First-principles data

- Sc2Au3Ag [P4mm], (110) surface, 7.4 Å film: HSEsol theoretical bandgap 0.00 eV
- Al3Ir [P63/mmc, no. 194], hafnium substituting for iridium (Hf_Ir), with 12.5% hafnium: DFT-r2SCAN density of states N(E) averaged over approximately E_F ± 0.4 eV 0.155 states/eV per atom
- Pt3Ni2Au [P4/mmm], (110) surface, 3.9 Å film: PBEsol+SOC WF 5.54 eV
- PdTlF3 [Pm-3m, no. 221], neutral missing fluorine atom (V_F), relative to the pure elements, supercell of 40 atoms: WC (remark: doubtful: it includes the strain energy of another functional's geometry) formation enthalpy 3.30 eV
- La2W3O12 [C2/c]: DFT-HSE06 median energy of optical excitations 9.695 eV
- Au2Ag3 [R-3m], (10-11) surface, 9.9 Å film: DFT-PBEsol WF 4.70 eV
- Ga6NP2As3 [Pm, no. 6], sulfur substituting for nitrogen (S_N), site fraction 1/4: DFT-HSE06 substitutional energy -2.03 eV
- YPt2GaGe [P4/nmm], (100) surface, 4.1 Å film: r2SCAN+SOC WF 3.80 eV
- Ga3Ti7Hf3Sb3 [P-62m, no. 189], germanium substituting for antimony (Ge_Sb), site fraction 1/6: MACE-MPA-0 (machine-learned potential) substitutional energy -0.47 eV
- Cu4NiCo [P3m1, no. 156]: DFT-r2SCAN (remark: doubtful: it includes the strain energy of another functional's geometry) E_f 0.03 eV per atom
- In2Ga2PAs3 [Cmm2], Al substituting for In, 1 in 8: DFT-r2SCAN lattice parameter a 8.181 Å, b 8.203 Å, lattice parameter c 5.837 Å, average bond length at the dopant site (4 nearest neighbors) 2.448 Å, relative change in mean atomic volume -1.418 %
- Sc8P4Se3S [Fmm2, no. 42]: SG4 density of states N(E) averaged over approximately E_F ± 0.4 eV 0.374 states/eV per atom
- Sn4TiS7Se3 [P3m1, no. 156], phosphorus substituting for selenium (P_Se) (site 1 of 3), with 16.7% phosphorus: r2SCAN+D3(BJ) lattice parameter a 3.663 Å, lattice parameter c 29.58 Å, average bond length at the dopant site (3 nearest neighbors) 2.513 Å, relative change in mean atomic volume -1.137 %
- RhCo3Mg2Ca4 [C2, no. 5]: DFT-r2SCAN V/N 21.4 Å3/atom
- Hg8Zn4Se6Te3S3 [Cm]: Stillinger-Weber (force field) polycrystalline transverse sound velocity 1.684 km/s, Debye temperature from elastic constants 188.4 K
- Ni4PtLa [Cmmm, no. 65]: DFT-PBEsol density of states N(E) averaged over approximately E_F ± 0.4 eV 1.137 states/eV per atom, electron spin polarization in an energy window around E_F -11.56 %, G_Hill 72.05 GPa, Hill-averaged Young's modulus 188.7 GPa, largest local spin magnetic moment μ_spin 0.198 μB, Poisson's ratio (Voigt–Reuss–Hill average) 0.310
- LaCu3P2 [C2/m], (100) surface, 19.8 Å film: DFT-PBEsol WF 3.61 eV
- Pd2YSb [P63/mmc, no. 194], neutral boron in an interstitial position (B_i), 32 atoms per supercell: DFT-r2SCAN density of states N(E) averaged over approximately E_F ± 0.4 eV 0.475 states/eV per atom
- spinel CdIn2O4 [Fd-3m], Co substituting for In, 1 in 8: DFT-HSE06 substitutional energy 1.29 eV
- AlAu [P-31m, no. 162], thallium substituting for aluminum (Tl_Al), site fraction 1/18: DFT-HSE06 density of states N(E) averaged over approximately E_F ± 0.4 eV 0.175 states/eV per atom
- HfTiS2Se2 [P2/m], In substituting for Ti, 1 in 4: MACE-MPA-0 (machine-learned potential) (remark: doubtful: it includes the strain energy of another functional's geometry) substitutional energy 3.02 eV
- Ga2Zn3Ge3N8 [P-4, no. 81], neutral missing gallium atom (V_Ga) (site 2 of 2), relative to the pure elements, supercell of 32 atoms: r2SCAN+D3(BJ) formation enthalpy 7.00 eV
- Ba3ScHf2O9 [P-3m1], neutral O vacancy (next to 1 Hf and 1 Sc), 30-atom cell, from the pure elements: DFT-PBEsol (remark: doubtful) formation enthalpy 0.47 eV
- Mo5S6Se4 [Cm, no. 8], 2D form, 1L: r2SCAN+D3(BJ)-ATM EA 4.18 eV